Simulation summary

Nb5Ga2Sb in I4/mcm, neutral V_Nb center (11-fold site), 32-atom cell, from the pure elements by GGA-PBEsol => E_form 2.79 eV
alpha-PbO2-type GeO2, P_Ge center, 1 in 8 by LDA (remark: doubtful: it includes the strain energy of another functional's geometry) => ΔE_sub 1.64 eV
Ba2RuInO6 in Fm-3m, Cl substituting for O, 1 in 18 by vdW-DF2 (remark: not the ground state) => total spin magnetic moment of the cell 7.998 Bohr magnetons, highest spin moment of any atom 1.869 Bohr magnetons
ZrNiGa(10-10) slab in P-62m, 5.9 Å film by r2SCAN+SOC (remark: doubtful: it includes the strain energy of another functional's geometry) => E_surf 2.30 J/m²
Os2B3(10-10) slab in P63/mmc, 10.1 Å film by GGA-PBEsol => work function φ 5.26 eV
MgPb6S7 in P-1, neutral V_Pb center (site 2 of 3), 28-atom cell, from the pure elements by MACE-MPA-0 (machine-learned potential) => E_form 1.49 eV
BaGaAl in P4/nmm by optB88-vdW (remark: doubtful: it includes the strain energy of another functional's geometry) => ΔH_f -0.47 eV atom⁻¹
V3C(100) slab in Pnma, 8.2 Å film by LDA => calculated band gap 0.00 eV